DD-r2SCAN run on w-aluminum nitride, nitrogen-on-aluminum antisite (NAl), minimum-energy configuration at every charge state (remark: not checked against measurements) finished: trap level Et − Ev (+/0) = 2.73 eV, d(ET − EV)/dp, +1/0 level = -2 meV/GPa, pressure coefficient of the depth of the (+1/0) charge transition level below the conduction band edge = 46 meV/GPa
r2SCAN with HSE06 band edges run on ordered In0.125Al0.875N (space group Cm), interstitial tantalum atom (Ta_i), chemically ordered alloy (remark: a lower state may be missing; spin-orbit coupling matters here, and is left out; less sure for a partly filled d or f shell; an unsure finite-size correction; the host's gap may be too narrow) finished: trap level Et − Ev (4+/3+) = 1.75 eV, trap depth Ec − Et (4+/3+) = 2.78 eV, trap level Et − Ev (3+/2+) = 2.62 eV, trap depth Ec − Et (3+/2+) = 1.91 eV
r2SCAN+rVV10 with HSE06 band edges run on 2H-WSe2 (space group P63/mmc), Ru on W's site (remark: less sure for a partly filled d or f shell) finished: trap level Et − Ev (+/0) = 0.60 eV, trap depth Ec − Et (+/0) = 0.90 eV
DD-RSH-CAM run on alpha-alumina (space group R-3c), interstitial copper atom (Cu_i) (remark: a lower state may be missing; the carriers may be the host's own; less sure for a partly filled d or f shell; the host's gap may be too wide; this method missed its lab check) finished: trap level Et − Ev (3+/2+) = 1.68 eV, trap depth Ec − Et (3+/2+) = 8.30 eV, trap level Et − Ev (2+/+) = 4.87 eV, trap depth Ec − Et (2+/+) = 5.11 eV, trap level Et − Ev (+/−) = 8.77 eV, trap depth Ec − Et (+/−) = 1.21 eV
rev-vdW-DF2 run on Li adatom defect on a suspended 1T-PtSe2 monolayer (remark: such values missed their lab check) finished: trap level Et − Ev (+/0) = 0.91 eV, trap depth Ec − Et (+/0) = 0.39 eV, (+1/0) transition level referenced to vacuum = -4.95 eV, trap level Et − Ev (0/−) = 1.56 eV, trap depth Ec − Et (0/−) = -0.26 eV, (0/-1) transition level referenced to vacuum = -4.30 eV
HSE06 run on baddeleyite-type hafnium oxide, fluorine-titanium pair (FO–TiHf), minimum-energy configuration at every charge state (remark: not checked against measurements) finished: trap level Et − Ev (0/−) = 4.92 eV, d(ET − EV)/dp, 0/-1 level = 29 meV/GPa, pressure coefficient of the depth of the (0/-1) charge transition level below the conduction band edge = -28 meV/GPa
r2SCAN with HSE06 band edges run on orthorhombic YF3 (space group Pnma), Ge on Y's site (remark: an unsure finite-size correction; the carriers may be the host's own; a charge may not be stable; the host's gap may be too narrow; this method missed its lab check) finished: trap level Et − Ev (2−/3−) = 9.39 eV, trap depth Ec − Et (2−/3−) = 0.86 eV
G0W0@r2SCAN + r2SCAN+rVV10 relaxation energies run on hexagonal boron nitride, interstitial cobalt atom (Co_i) (remark: a lower state may be missing; less sure for a partly filled d or f shell; the host's gap may be too narrow; not converged with the cell's size; not checked against measurements) finished: trap level Et − Ev (0/−) = 4.85 eV
PBEsol on r2SCAN geometries run on an extra La atom in hydrogenated amorphous silicon nitride (SiN:H) with 20% H, mean over cells' lowest sites (remark: not checked against measurements; the glass is a bond-switching model; the guest binds to a flaw of the glass in some cells; this method may prefer other sites) finished: trap level Et − Ev (3+/+) = 0.61 eV
DD-RSH-CAM run on monoclinic arsenic triselenide, interstitial tungsten atom (W_i) (remark: a lower state may be missing; spin-orbit coupling matters here, and is left out; less sure for a partly filled d or f shell; a charge may not be stable; this method missed its lab check) finished: trap level Et − Ev (3+/2+) = 0.64 eV, trap depth Ec − Et (3+/2+) = 1.55 eV, trap level Et − Ev (2+/+) = 0.70 eV, trap depth Ec − Et (2+/+) = 1.48 eV
HSE06 run on O interstitial in amorphous Ga-Zn-O (Ga:Zn = 2:1), where at net charge 0 the defect is a peroxide dumbbell, its two O ends bound to Ga at 2.06/2.22 Å and 1.95/2.08 Å respectively (remark: a learned potential made the glass; not checked against measurements, and a related check on crystals missed; one site in one model) finished: trap level Et − Ev (0/2−) = 1.49 eV
r2SCAN run on wurtzite zinc oxide (space group P63mc), lithium-vacancy pair (LiZn–VZn), minimum-energy configuration at every charge state (remark: the pair may not be bound; its two charges lie on unlike sites or axes; not checked against measurements) finished: trap level Et − Ev (2−/3−) = 1.13 eV, d(ET − EV)/dp, -2/-3 level = 10 meV/GPa, pressure coefficient of the depth of the (-2/-3) charge transition level below the conduction band edge = 0 meV/GPa